| Compound | Symmetry | measured | Method | Remark | ΔE_f [eV per atom] |
|---|---|---|---|---|---|
| AgMg3Zn2 | Amm2 | - | vdW-DF3-opt2 | - | -0.10 |
| Na2S3 | Fdd2 | Na2S3 (phase not stated): formation enthalpy = -103.4 kcal/mol, or -0.8968 eV/atom (298 K) | HSE06 hybrid DFT | - | -0.74 |
| Pb3CdSe2Te2 | R3m | - | DFT-LDA | doubtful: it includes the strain energy of another functional's geometry | -0.41 |
| ZrNbSi2As2 | P4mm | - | HSE06 hybrid DFT | - | -0.78 |
| Hf4PbGeAs6 | I-42m | - | PET-OMat-S (machine-learned potential) | - | -0.55 |
| SrCaSn3O8 | Cm | - | DFT (PBEsol) | - | -2.19 |
| CsAcTe2 | P63/mmc | - | DFT (PBEsol) | - | -1.47 |
| Al2InP3 | P6_322 | - | r2SCAN meta-GGA | - | -0.22 |
| Al5N4Sb | I-4m2 | - | SCAN | - | -1.14 |
| In2Ga5AlAs8 | P3m1 | - | DFT (PBEsol) | - | -0.27 |
| Mo3S3Se2Te | P3m1 | - | BEEF-vdW | - | -0.67 |
| Ga2AlB2As5 | R3m | - | PET-OMat-S (machine-learned potential) | - | -0.04 |
| SrCaS2 | R-3m | - | WC | doubtful: it includes the strain energy of another functional's geometry | -2.22 |
| Ag6InSn | Fm-3m | - | DFT (PBEsol) | - | -0.04 |
| Fe7Ga | I4/mmm | - | MACE-MPA-0 (machine-learned potential) | - | -0.05 |
| ZnGa3 | I4/mmm | - | OFR2 | doubtful: it includes the strain energy of another functional's geometry | 0.12 |
| AgAl4Si | P4/mmm | - | r2SCAN meta-GGA | - | 0.07 |
| Pd2Ga2Al | P-3m1 | - | GAM | - | -0.51 |
| Hf3N4 | R-3m | - | PET-OMAD-S (machine-learned potential) | - | -1.74 |
| CrFe2ZnN | P4/mmm | - | r2SCAN meta-GGA | - | -0.06 |
| V-phase Sc2AlSi2 | - | - | MACE-MPA-0 (machine-learned potential) | - | -0.70 |
| TiNiGe | P4/nmm | - | WC | doubtful: it includes the strain energy of another functional's geometry | -0.69 |
| Mo3Ru2Cu | P4/mmm | - | rev-vdW-DF2 | doubtful: it includes the strain energy of another functional's geometry | 0.14 |
| Ti3Ir2PtAl3 | P-62m | - | DFT (PBEsol) | - | -0.88 |